DFT results

amorphous HfO$_2$ surface bearing 6.7 OH groups per nm², reaction [C6H6N]* + Hf(NO3)4 → NO3* + [C6H6N]Hf(NO3)3 at a full inhibitor layer of aniline (bound by aniline + OH* → C6H6N* + H2O; 4.2 per nm²), at a gas pressure of 10 Pa, in a 1.19 nm² simulation cell / transition-state theory on HSE06-D3(BJ)//r2SCAN+rVV10 (remark: not checked against measurements; one patch of a glass that a learned potential made; with estimated vibrations) / Arrhenius activation energy of desorption of the gaseous product (250 °C): 1.63 eV / log10 of the rate constant of desorption of the gaseous product in s⁻¹ (250 °C): 5.6